First-principles data

[PBEsol ΔSCF on r2SCAN+rVV10 geometries] bare θ-TaN(0001), ending in Ta, surface Ta atom (bonded to 3 N, and to Cl and Hf of the adsorbate; level with the adsorbate-free surface's top heavy atom; one of 2 alike) beside reacted HfCl4 (split into Cl2Hf (on Ta) and 2 × Cl (on Ta)), coverage 1.12 per nm² (remark: its lab check passed, but had no case like this; the surface is metastable, as it has a lower form; other products may be lower): XPS chemical shift of Ta 4f7/2 from the substrate component = -0.90 eV